DFT results

DFT (r2SCAN) gives an O atom (of a hydroxyl; neighbours Zn at 1.96 Å (which has 4 O), In at 2.17 Å (6 O); H at 0.983 Å; 0.98 Å from the defect) at interstitial H (charge +1; as a hydroxyl; nearest metals Zn at 2.3 Å, Ga at 2.4 Å, In at 2.5 Å, In at 2.8 Å and Zn at 3.0 Å) in a-InGaZnO4 obtained at a quenching rate of 3 K ps⁻¹ (remark: not checked against measurements; a learned potential made the glass; includes a lasting rearrangement of the glass; without the cell's charged background, about 0.2 eV higher per unit of positive charge; with the core hole its sign may differ) an initial-state contribution to the O 1s binding energy shift from the average over O atoms in the defect-free film of 0.21 eV and an O 1s binding energy shift in the initial-state approximation, relative to the same atom without the defect of 0.68 eV.
DFT (r2SCAN) gives an O atom (bonded to 3 In; 3.17 Å from the defect) at an O vacancy (charge 0; the missing O was bonded to 3 In; nearest metals In at 1.5 Å, In at 2.1 Å, In at 2.5 Å, Zn at 2.8 Å and Zn at 3.3 Å) in amorphous In-Ga-Zn-O (In:Ga:Zn = 4:2:3) (remark: not checked against measurements; a learned potential made the glass; with the core hole its sign may differ) an initial-state contribution to the O 1s binding energy shift from the average over O atoms in the defect-free film of -0.48 eV and an O 1s binding energy shift in the initial-state approximation, relative to the same atom without the defect of 0.00 eV.
DFT (r2SCAN) predicts that an O atom (bonded to 3 In and 1 Zn; 2.82 Å from the defect) at interstitial H (charge -1; as a hydroxyl; nearest metals In at 2.4 Å, Zn at 2.5 Å, In at 2.5 Å, In at 2.8 Å and In at 2.9 Å) in amorphous In-Ga-Zn-O (In:Ga:Zn = 4:1:1) (remark: not checked against measurements; a learned potential made the glass; metals trap two of the electrons, and in HSE06 such forms are almost never as stable as charge +1; includes a lasting rearrangement of the glass; without the cell's charged background, about 0.2 eV higher per unit of positive charge; with the core hole its sign may differ) has an initial-state contribution to the O 1s binding energy shift from the average over O atoms in the defect-free film of -0.03 eV and an O 1s binding energy shift in the initial-state approximation, relative to the same atom without the defect of -0.38 eV.
DFT (r2SCAN) gives an O atom (neighbours In at 2.07 Å (which has 4 O), In at 2.13 Å (4 O), In at 2.26 Å (5 O), In at 2.29 Å (5 O); 3.95 Å from the defect) at an O vacancy (charge +2; the missing O was bonded to 4 In; nearest metals In at 2.2 Å, In at 2.3 Å, In at 2.3 Å, In at 2.7 Å and In at 3.6 Å) in In2O3 with an amorphous structure (remark: not checked against measurements; a learned potential made the glass; includes a lasting rearrangement of the glass; without the cell's charged background, about 0.2 eV higher per unit of positive charge; with the core hole its sign may differ) an initial-state contribution to the O 1s binding energy shift from the average over O atoms in the defect-free film of 1.12 eV and an O 1s binding energy shift in the initial-state approximation, relative to the same atom without the defect of 0.65 eV.
DFT (r2SCAN) gives an O atom (bonded to 2 Ga and 1 Zn; 3.49 Å from the defect) at an O vacancy holding one H (charge -1; as H on metal; the missing O was bonded to 1 Ga and 3 Zn; nearest metals Zn at 1.7 Å, Zn at 1.8 Å, Zn at 2.3 Å, Ga at 2.8 Å and In at 3.5 Å) in amorphous In-Ga-Zn-O (In:Ga:Zn = 1:2:1) (remark: not checked against measurements; a learned potential made the glass; metals trap two of the electrons, and in HSE06 such forms are almost never as stable as charge +1; without the cell's charged background, about 0.2 eV higher per unit of positive charge; with the core hole its sign may differ) an initial-state contribution to the O 1s binding energy shift from the average over O atoms in the defect-free film of 0.27 eV and an O 1s binding energy shift in the initial-state approximation, relative to the same atom without the defect of -0.10 eV.
DFT (r2SCAN) predicts that an O atom (bonded to 2 In and 2 Zn; 3.76 Å from the defect) at an O vacancy holding one H (charge -1; as H on metal; the missing O was bonded to 3 In; nearest metals In at 1.5 Å, In at 2.2 Å, Ga at 2.5 Å, In at 2.7 Å and In at 3.5 Å) in amorphous In-Ga-Zn oxide (In:Ga:Zn = 3:1:2) (remark: not checked against measurements; a learned potential made the glass; it may ionize in a larger cell; metals trap two of the electrons, and in HSE06 such forms are almost never as stable as charge +1; includes a lasting rearrangement of the glass; without the cell's charged background, about 0.2 eV higher per unit of positive charge; with the core hole its sign may differ) has an initial-state contribution to the O 1s binding energy shift from the average over O atoms in the defect-free film of -0.11 eV and an O 1s binding energy shift in the initial-state approximation, relative to the same atom without the defect of 0.04 eV.
DFT (r2SCAN) predicts that an O atom (bonded to 1 Ga and 2 Zn; 3.82 Å from the defect) at an O vacancy (charge +2; the missing O was bonded to 3 In; nearest metals In at 2.2 Å, In at 2.5 Å, Ga at 2.7 Å, Zn at 2.7 Å and Zn at 2.8 Å) in amorphous In-Ga-Zn-O (In:Ga:Zn = 2:1:1) (remark: not checked against measurements; a learned potential made the glass; includes a lasting rearrangement of the glass; without the cell's charged background, about 0.2 eV higher per unit of positive charge; with the core hole its sign may differ) has an initial-state contribution to the O 1s binding energy shift from the average over O atoms in the defect-free film of -0.52 eV and an O 1s binding energy shift in the initial-state approximation, relative to the same atom without the defect of 0.15 eV.
DFT (r2SCAN) gives an O atom (bonded to 3 Ga; 3.21 Å from the defect) at interstitial H (charge -1; as a hydroxyl; nearest metals Ga at 2.4 Å, In at 2.6 Å, In at 2.6 Å, Ga at 2.8 Å and In at 2.9 Å) in amorphous In-Ga oxide (In:Ga = 2:1) (remark: not checked against measurements; a learned potential made the glass; metals trap two of the electrons, and in HSE06 such forms are almost never as stable as charge +1; without the cell's charged background, about 0.2 eV higher per unit of positive charge; with the core hole its sign may differ) an initial-state contribution to the O 1s binding energy shift from the average over O atoms in the defect-free film of 0.62 eV and an O 1s binding energy shift in the initial-state approximation, relative to the same atom without the defect of -0.04 eV.
DFT (r2SCAN) gives an O atom (bonded to 1 In, 2 Ga and 1 Zn; to 1 In and 2 Ga without the defect; 3.47 Å from the defect) at interstitial H (charge +1; as a hydroxyl; nearest metals Ga at 2.4 Å, In at 2.5 Å, Ga at 2.5 Å, Zn at 2.6 Å and Ga at 2.9 Å) in amorphous In-Ga-Zn oxide (In:Ga:Zn = 2:2:1) (remark: not checked against measurements; a learned potential made the glass; without the cell's charged background, about 0.2 eV higher per unit of positive charge; with the core hole its sign may differ) an initial-state contribution to the O 1s binding energy shift from the average over O atoms in the defect-free film of 0.50 eV and an O 1s binding energy shift in the initial-state approximation, relative to the same atom without the defect of 0.62 eV.
DFT (r2SCAN) gives an O atom (bonded to 2 In and 1 Zn; 2.97 Å from the defect) at interstitial H (charge -1; as a hydroxyl; nearest metals Zn at 2.4 Å, In at 2.6 Å, Zn at 2.6 Å, In at 2.7 Å and Zn at 2.9 Å) in amorphous In-Ga-Zn-O (In:Ga:Zn = 5:1:3) (remark: not checked against measurements; a learned potential made the glass; it may ionize in a larger cell; metals trap two of the electrons, and in HSE06 such forms are almost never as stable as charge +1; includes a lasting rearrangement of the glass; without the cell's charged background, about 0.2 eV higher per unit of positive charge; with the core hole its sign may differ) an initial-state contribution to the O 1s binding energy shift from the average over O atoms in the defect-free film of -0.57 eV and an O 1s binding energy shift in the initial-state approximation, relative to the same atom without the defect of -0.29 eV.
DFT (r2SCAN) gives an O atom (neighbours Ga at 1.94 Å (which has 5 O), Ga at 2.01 Å (5 O), Ga at 2.04 Å (6 O), Ga at 2.04 Å (5 O)) in Ga2O3 with an amorphous structure (no defects, quench #4) (remark: not checked against measurements; a learned potential made the glass) an initial-state contribution to the O 1s binding energy shift from the average over O atoms in the defect-free film of -0.11 eV.
DFT (r2SCAN) gives an O atom (bonded to 1 In and 2 Ga; 3.42 Å from the defect) at an O vacancy (charge +2; the missing O was bonded to 3 In and 1 Ga; nearest metals Ga at 2.0 Å, In at 2.3 Å, In at 2.5 Å, In at 2.7 Å and In at 3.3 Å) in amorphous In-Ga-O with In:Ga = 1:1 (remark: not checked against measurements; a learned potential made the glass; without the cell's charged background, about 0.2 eV higher per unit of positive charge; with the core hole its sign may differ) an initial-state contribution to the O 1s binding energy shift from the average over O atoms in the defect-free film of -0.22 eV and an O 1s binding energy shift in the initial-state approximation, relative to the same atom without the defect of 0.20 eV.
DFT (r2SCAN) gives an O atom (bonded to 2 In and 2 Zn; 2.43 Å from the defect) at an O vacancy (charge +2; the missing O was bonded to 2 In and 2 Zn; nearest metals In at 2.2 Å, Zn at 2.2 Å, Zn at 2.2 Å, In at 2.3 Å and Zn at 3.6 Å) in amorphous In-Ga-Zn-O (In:Ga:Zn = 5:1:6) (remark: not checked against measurements; a learned potential made the glass; includes a lasting rearrangement of the glass; without the cell's charged background, about 0.2 eV higher per unit of positive charge; with the core hole its sign may differ) an initial-state contribution to the O 1s binding energy shift from the average over O atoms in the defect-free film of 0.40 eV and an O 1s binding energy shift in the initial-state approximation, relative to the same atom without the defect of 0.52 eV.
DFT (r2SCAN) predicts that an O atom (bonded to 1 In and 3 Zn; 3.63 Å from the defect) at an O vacancy (charge +2; the missing O was bonded to 1 In, 1 Ga and 1 Zn; nearest metals In at 2.3 Å, Zn at 2.5 Å, Ga at 2.7 Å, In at 3.4 Å and In at 3.5 Å) in amorphous In-Ga-Zn oxide (In:Ga:Zn = 1:1:4) (remark: not checked against measurements; a learned potential made the glass; without the cell's charged background, about 0.2 eV higher per unit of positive charge; with the core hole its sign may differ) has an initial-state contribution to the O 1s binding energy shift from the average over O atoms in the defect-free film of 0.04 eV and an O 1s binding energy shift in the initial-state approximation, relative to the same atom without the defect of 0.05 eV.
DFT (r2SCAN) predicts that an O atom (bonded to 2 In and 1 Ga; 3.78 Å from the defect) at interstitial H (charge -1; as a hydroxyl; nearest metals Ga at 2.5 Å, Ga at 2.7 Å, In at 2.8 Å, In at 3.0 Å and Ga at 3.2 Å) in amorphous In-Ga-Zn-O (In:Ga:Zn = 2:3:1) (remark: not checked against measurements; a learned potential made the glass; it may ionize in a larger cell; metals trap two of the electrons, and in HSE06 such forms are almost never as stable as charge +1; without the cell's charged background, about 0.2 eV higher per unit of positive charge; with the core hole its sign may differ) has an initial-state contribution to the O 1s binding energy shift from the average over O atoms in the defect-free film of -0.07 eV and an O 1s binding energy shift in the initial-state approximation, relative to the same atom without the defect of -0.10 eV.
DFT (r2SCAN) predicts that an O atom (bonded to 1 In, 1 Ga and 1 Zn; 1.57 Å from the defect) at interstitial H (charge -1; as a hydroxyl; nearest metals Zn at 2.3 Å, Ga at 2.5 Å, Ga at 2.5 Å, Zn at 2.6 Å and Zn at 2.8 Å) in amorphous In-Ga-Zn-O (In:Ga:Zn = 2:1:2) (remark: not checked against measurements; a learned potential made the glass; metals trap two of the electrons, and in HSE06 such forms are almost never as stable as charge +1; without the cell's charged background, about 0.2 eV higher per unit of positive charge; with the core hole its sign may differ) has an initial-state contribution to the O 1s binding energy shift from the average over O atoms in the defect-free film of 0.10 eV and an O 1s binding energy shift in the initial-state approximation, relative to the same atom without the defect of 0.16 eV.
DFT (r2SCAN) gives an O atom (bonded to 3 Ga and 1 Zn; to 1 In and 2 Ga without the defect; 3.34 Å from the defect) at an O vacancy holding one H (charge -1; as H on metal; the missing O was bonded to 3 Ga; nearest metals Ga at 1.8 Å, Ga at 2.0 Å, Ga at 2.3 Å, In at 2.8 Å and Ga at 2.9 Å) in amorphous In-Ga-Zn oxide (In:Ga:Zn = 1:4:1) (remark: not checked against measurements; a learned potential made the glass; metals trap two of the electrons, and in HSE06 such forms are almost never as stable as charge +1; includes a lasting rearrangement of the glass; without the cell's charged background, about 0.2 eV higher per unit of positive charge; with the core hole its sign may differ) an initial-state contribution to the O 1s binding energy shift from the average over O atoms in the defect-free film of -0.08 eV and an O 1s binding energy shift in the initial-state approximation, relative to the same atom without the defect of -0.06 eV.
DFT (r2SCAN) gives an O atom (bonded to 2 In, 1 Ga and 1 Zn; 2.68 Å from the defect) at an O vacancy (charge +2; the missing O was bonded to 2 In, 1 Ga and 1 Zn; nearest metals In at 2.0 Å, Zn at 2.2 Å, Ga at 2.3 Å, In at 2.7 Å and Zn at 3.3 Å) in amorphous In-Ga-Zn oxide (In:Ga:Zn = 1:3:6) (remark: not checked against measurements; a learned potential made the glass; includes a lasting rearrangement of the glass; without the cell's charged background, about 0.2 eV higher per unit of positive charge; with the core hole its sign may differ) an initial-state contribution to the O 1s binding energy shift from the average over O atoms in the defect-free film of 0.05 eV and an O 1s binding energy shift in the initial-state approximation, relative to the same atom without the defect of 0.57 eV.
DFT (r2SCAN) predicts that an O atom (bonded to 2 Ga and 1 Zn; 3.17 Å from the defect) at interstitial H (charge +1; as a hydroxyl; nearest metals Zn at 2.4 Å, Ga at 2.4 Å, In at 2.7 Å, Zn at 3.1 Å and In at 3.1 Å) in amorphous In-Ga-Zn oxide (In:Ga:Zn = 1:3:2) (remark: not checked against measurements; a learned potential made the glass; without the cell's charged background, about 0.2 eV higher per unit of positive charge; with the core hole its sign may differ) has an initial-state contribution to the O 1s binding energy shift from the average over O atoms in the defect-free film of 0.63 eV and an O 1s binding energy shift in the initial-state approximation, relative to the same atom without the defect of 0.00 eV.
DFT (r2SCAN) gives an O atom (bonded to 4 In; 2.83 Å from the defect) at an O vacancy (charge 0; the missing O was bonded to 3 In; nearest metals In at 1.7 Å, In at 2.0 Å, In at 2.6 Å, Zn at 3.3 Å and In at 3.6 Å) in amorphous In-Ga-Zn oxide (In:Ga:Zn = 3:1:1) (remark: not checked against measurements; a learned potential made the glass; with the core hole its sign may differ) an initial-state contribution to the O 1s binding energy shift from the average over O atoms in the defect-free film of 0.37 eV and an O 1s binding energy shift in the initial-state approximation, relative to the same atom without the defect of 0.19 eV.
DFT (r2SCAN) predicts that an O atom (bonded to 2 Ga and 1 Zn; 3.03 Å from the defect) at interstitial H (charge -1; as a hydroxyl; nearest metals Zn at 2.6 Å, Zn at 2.6 Å, Zn at 2.6 Å, Zn at 2.7 Å and Zn at 2.7 Å) in amorphous Ga-Zn-O with Ga:Zn = 2:1 (remark: not checked against measurements; a learned potential made the glass; metals trap two of the electrons, and in HSE06 such forms are almost never as stable as charge +1; includes a lasting rearrangement of the glass; without the cell's charged background, about 0.2 eV higher per unit of positive charge; with the core hole its sign may differ) has an initial-state contribution to the O 1s binding energy shift from the average over O atoms in the defect-free film of -0.52 eV and an O 1s binding energy shift in the initial-state approximation, relative to the same atom without the defect of -0.36 eV.
DFT (r2SCAN) predicts that an O atom (bonded to 2 In, 1 Ga and 1 Zn; 3.96 Å from the defect) at interstitial H (charge +1; as a hydroxyl; nearest metals Zn at 2.3 Å, Zn at 2.5 Å, Ga at 2.5 Å, In at 2.9 Å and Ga at 3.0 Å) in amorphous In-Ga-Zn-O (In:Ga:Zn = 1:1:2) (remark: not checked against measurements; a learned potential made the glass; without the cell's charged background, about 0.2 eV higher per unit of positive charge; with the core hole its sign may differ) has an initial-state contribution to the O 1s binding energy shift from the average over O atoms in the defect-free film of 0.66 eV and an O 1s binding energy shift in the initial-state approximation, relative to the same atom without the defect of 0.12 eV.
DFT (r2SCAN) gives an O atom (bonded to 3 Ga; 2.76 Å from the defect) at interstitial H (charge -1; as H on metal; nearest metals In at 1.8 Å, In at 2.0 Å, Ga at 3.3 Å, Ga at 3.4 Å and Ga at 3.5 Å) in amorphous In-Ga oxide (In:Ga = 3:1) (remark: not checked against measurements; a learned potential made the glass; usually not the lowest form at this charge; includes a lasting rearrangement of the glass; without the cell's charged background, about 0.2 eV higher per unit of positive charge; with the core hole its sign may differ) an initial-state contribution to the O 1s binding energy shift from the average over O atoms in the defect-free film of 0.49 eV and an O 1s binding energy shift in the initial-state approximation, relative to the same atom without the defect of -0.28 eV.